Task: estimate the r2SCAN on r2SCAN+rVV10 geometries result for a C atom (in C4CrO4; bonded to O and Cr, and to 2 Ru of the surface) of reacted Cr(CO)6 (split into C4CrO4 (on Ru) and 2 × CO (on Ru)) on bare Ru(0001) (coverage 0.99 per nm²) (remark: other products may be lower).
Answer: Bader charge of C (ground state) 0.49 e, Bader charge of C (with the core hole, counting its charge) -0.17 e and adsorbate's gain of Bader electrons with the core hole (which overstates the charge transfer) 1.06